First-principles data

With rev-vdW-DF2, we obtain for SiH3 adsorbed on Ni-terminated δ-Ni2Si(100) (axes b < a < c) precovered with 1.9 (EtCp) per nm² (1.57 nm² cell) a net Bader charge on the adsorbate of 0.01 e, a work function change on adsorption of 0.10 eV and a highest harmonic wavenumber of the adsorbate of 2066 cm-1.

Calculations on SiCl2N(CH3)2 adsorbate on NbSi2(10-12), Si-terminated with rev-vdW-DF2 yield a net Bader charge on the adsorbate of -0.58 e, a work function change on adsorption (one adsorbate per 1.53 nm²) of -0.24 eV and a highest harmonic wavenumber of the adsorbate of 3055 cm-1.